film of crystalline Nb$_3$TaN$_4$ on amorphous ZrO$_2$, with 4.5 interfacial O atoms per nm² | r2SCAN with HSE06 band edges (remark: a learned potential made the glass; doubtful) | Schottky barrier height for holes: 3.393 eV
MgSiAs$_2$(001) (I$\bar{4}$2d) on GaAs(100) (F$\bar{4}$3m), coincidence cell 2 | HSE06 (remark: not checked against measurements) | band offset VBM(film) − VBM(substrate): -0.26 eV | band offset CBM(film) − CBM(substrate): 0.15 eV